DFT results

With HISS, we obtain for W_Ga + F near the interface of amorphous Al2O3 on amorphous InGaZnO4 (distance from interface 1 into the amorphous InGaZnO4: 6.7 Å) (remark: one site in one model; shallow levels aren't counted; includes a wider rearrangement of the stack) a charge state stable throughout the band gap of amorphous InGaZnO4 of 2 e.
With r²SCAN, we obtain for a complex of an O vacancy with extra H and F near the SiO2/InGaZnO4 interface (both amorphous, model 2) (distance from interface 1 into the amorphous InGaZnO4: 3.2 Å) (remark: one site in one model; shallow levels aren't counted) a charge state stable throughout the band gap of amorphous InGaZnO4 of 2 e.
With r²SCAN, we obtain for interstitial H near the a-HfO2/a-InGaZnO4 interface (host a-HfO2, depth from interface 1: 0.5 Å, bonded neighbors: 1 O at q = +1, 1 In and 1 Zn at q = -1) (remark: one site in one model; shallow levels aren't counted) a charge state stable throughout the band gap of amorphous InGaZnO4 of 1 e.